| compound | space group | system | method | remark | result |
|---|---|---|---|---|---|
| NbTaN2 | Pmm2, No. 25 | superlattice with a 2 + 2 repeat | MACE-MPA-0 (machine-learned potential) | - | bulk modulus B 335 GPa |
| Al2Y2SiGe | C2/m, No. 12 | superlattice with a 2 + 2 repeat | GGA-PBE | - | calculated density 4.582 g/cc; average nearest-neighbor distance 2.768 Å; cell parameter a 10.39 Å; cell length b 4.035 Å; lattice constant c 11.50 Å; interaxial angle β in the conventional cell 90.01 degrees |
| NbYBe2SiGe | P3m1, No. 156 | superlattice with a 1 + 1 repeat | optB88-vdW | doubtful: it includes the strain energy of another functional's geometry | ΔH_f -0.49 eV/atom |
| VWTaTiC2 | Pm, No. 6 | superlattice with a 2 + 2 repeat | GGA-PBE | - | ΔH_f -0.52 eV/atom |